First-principles data

monoclinic TiPdAu₄ (space group P2₁/m, monoclinic) was studied in DFT (r2SCAN), where its cell volume per atom equals 16.7 Å3/atom. Within r2SCAN+rVV10, monoclinic CsHg₅Br₁₁ (space group C2/m, monoclinic) is found to have a cell volume per atom of 32.2 Å3/atom. Within DFT (r2SCAN), orthorhombic SrPdF₄ (space group Fddd, orthorhombic) is found to have a cell volume per atom of 15.1 Å3/atom. monoclinic Ti₂TaW₆ (space group C2/m, monoclinic) was studied in DFT (r2SCAN), where its cell volume per atom equals 16.1 Å3/atom.